When SiClCH2CHCH2/NiSi(010) (Ni/Si-terminated, axis convention b < a < c) is calculated with rev-vdW-DF2, the shortest adsorbate-to-substrate C–Si bond distance is 1.93 Å, the shortest adsorbate-to-substrate Si–Ni bond distance is 2.32 Å, the shortest adsorbate-surface Si-Si bond length is 2.43 Å, the longest C-C bond length in the adsorbate is 1.54 Å, the adsorbate C–Si bond length is 1.93 Å and the adsorbate Si–Cl bond length is 2.11 Å.
When CH3CH2CH on the Mo/Si-terminated (110) surface of tetragonal MoSi2 is calculated with rev-vdW-DF2, the shortest adsorbate-to-substrate C–Si bond distance is 1.94 Å, the shortest adsorbate-to-substrate C–Mo bond distance is 2.43 Å, the shortest adsorbate-to-substrate H–Mo bond distance is 1.95 Å, the longest carbon-hydrogen bond length in the adsorbate is 1.20 Å and the C–C bond length in the adsorbate is 1.53 Å.